VPt3 in Pm-3m | r²SCAN+SOC (remark: doubtful) | net moment: 0.34 μB/atom; vs expt.: saturation moment per atom = 0.0253 μB (Cu3Au type, atomically ordered)
ordered GaP0.75As0.25 in P-43m | HSE | calculated band gap: 1.95 eV; vs expt.: GaP0.75As0.25 (alloy, F-43m): band gap = 2.12 eV (300 K, indirect, single-crystal epitaxial film, optical measurement)
CaAuGe in P-6m2 | PET-OMat-S (machine-learned potential) | lowest optical phonon at the zone centre (negative if imaginary): 94.46 cm⁻¹
K5AuAs2 in R-3m | r²SCAN | mean electron mass: 0.25 m_e
CoNi2Mn in R-3m | r²SCAN (remark: without LO-TO splitting) | top optical phonon: 283 cm-1
Sc2LaSi6 in P6/mmm | HSE | calculated band gap: 0.00 eV
PdPtAgGa in I4/mmm | LDA | density of states within about 0.2 eV of the Fermi level: 0.274 states/eV per atom
Ca3Cu2O5 in Immm | MACE-MPA-0 (machine-learned potential) | shear modulus (Hill average): 64.55 GPa | Young's modulus (Hill average): 163.7 GPa | Poisson's ratio (Hill average): 0.268 | longitudinal speed of sound in a polycrystal: 6.864 km/s | transverse speed of sound in a polycrystal: 3.864 km/s | elastic Debye temperature: 550.4 K
Ti2VMo2 in R-3m | r²SCAN | lattice constant a: 4.425 Å | lattice constant c: 13.62 Å | density: 7.306 g/cm³ | mean distance to the nearest neighbour: 2.649 Å
Pb7HgTe8 in Pmmm | PET-OMAD-S (machine-learned potential) | bulk modulus: 42 GPa
ScAgSSe in Cm, (010) biaxial strain, ε_∥ = -3%, ε_⊥ = 0 | r²SCAN | lowest optical phonon at the zone centre (negative if imaginary): 57.56 cm⁻¹
Be2PN3 in Cmc2_1, +0.75% axial strain in the [001] direction | r²SCAN (remark: without LO-TO splitting) | top optical phonon: 1023 cm-1
BaCu2S2 in I4_1/amd, -2% biaxial strain parallel to (001) | r²SCAN | static permittivity: 12.3
Zr4Au3In in P4/mmm | HSE | calculated band gap: 0.00 eV
Cd4Cu in I4/mmm, cell parameters taken from Au4Cu | GGA-PBEsol (remark: without LO-TO splitting) | top optical phonon: 220 cm-1
Al5N2P3 in R3m, [11-20] axis strained by -2.4%, remaining dimensions unchanged | r²SCAN (remark: without LO-TO splitting) | top optical phonon: 750 cm-1
Ga3B2As5 in I-4m2 | r²SCAN | density: 5.333 g/cm³ | mean distance to the nearest neighbour: 2.286 Å | lattice constant a: 3.728 Å | lattice constant c: 27.13 Å | mean distance from the Ga site to its 4 nearest neighbours: 2.394 Å
Pd2CuAl in Cmmm | GGA-PBEsol | energy of formation: -0.60 eV/atom
TaSi2C3 in I-4m2 | SevenNet-l3i5 (machine-learned potential) | elastic constant C44: 1.59 GPa | Poisson's ratio (Hill average): 0.428 | longitudinal speed of sound in a polycrystal: 5.611 km/s | transverse speed of sound in a polycrystal: 1.985 km/s | elastic Debye temperature: 296.8 K
Hg4OTe3 in P3m1 | GGA-PBEsol (remark: without LO-TO splitting) | top optical phonon: 398 cm-1
Sr2CuGe in Amm2 | PET-OMAD-S (machine-learned potential) | energy of formation: -0.35 eV/atom
CdZn3SeTe3 in Amm2 | PET-MAD-S 1.6 (machine-learned potential) | energy of formation: -0.60 eV/atom
HgPdAu6 in I4/mmm | r²SCAN | energy of formation: -0.05 eV/atom
LiNbO3-type ZnSnO3 in R3c, +3% biaxial strain in the (11-20) plane | r²SCAN+D3(BJ)-ATM | volume: 11.6 Å³/atom